Simulation summary

HfTiO (No. 156), at the lattice parameters of HfZrO by HSE (remark: without LO-TO splitting) → ω_max(Γ) 340 cm-1
LaHgAsO (P4/nmm) by rMGGAC → conduction-band effective mass 0.27 m0
CsRb2MgCl5 (No. 71) by PET-OMat-S (machine-learned potential) → lowest optical phonon frequency at Γ (imaginary shown as negative) 39.45 cm-1
VCrIr3Mn3 (P-6m2), +1% uniaxial strain along [11-20] by GGA-PBEsol → lowest optical phonon frequency at Γ (imaginary shown as negative) 106.0 cm-1
Rb2ZrCl2Br4 (No. 12) by PET-MAD-S 1.6+D3(BJ) (machine-learned potential) (remark: without LO-TO splitting) → ω_max(Γ) 313 cm-1
NiO2F2 (No. 2) by rVV10 (remark: doubtful) → conduction-band effective mass 2.83 m0
HfSiCSn (No. 160) by HSE → calculated E_gap 0.00 eV
TaVGa (No. 74), -0.5% biaxial strain parallel to (100) by r²SCAN → lowest optical phonon frequency at Γ (imaginary shown as negative) 114.9 cm-1
CdZn3Hg2S5Se (No. 8), +3.6% biaxial strain parallel to (001) by r²SCAN → lowest optical phonon frequency at Γ (imaginary shown as negative) 13.93 cm-1
Ba3Mg3SbAs2H3 (R3) by PET-MAD-S 1.6 (machine-learned potential) → bulk elastic modulus 37 GPa
KN3 (No. 166) by r²SCAN → total (electronic + ionic) dielectric constant 4.2; vs experiment: KN3 (I4/mcm): static permittivity = 6.9
BaSrC4 (P-1) by GGA-PBEsol → total (electronic + ionic) dielectric constant 10.0